Formula  Space group  Functional  Result
triclinic CaV₄O₄(PO₄)₄  P1̄, #2  r²SCAN+U  NN P–O separation 1.52 angstrom; NN V–O separation 1.74 angstrom; NN Ca–O separation 2.26 angstrom
tetragonal Sc₅SnSi₂  I4/mcm, #140  r2SCAN  calculated electronic band gap 0.00 eV
orthorhombic C₁₀H₈N₂S₂  C222₁, #20  r²SCAN+rVV10  mean Bader atomic volume of carbon 10.2 Å3; mean Bader atomic volume of hydrogen 6.2 Å3; mean Bader atomic volume of nitrogen 16.1 Å3; mean Bader atomic volume of sulfur 24.8 Å3
tetragonal Mg₂ZnAsN  P4/mmm, #123  r2SCAN  bandgap (r2SCAN, SOC not included) 0.22 eV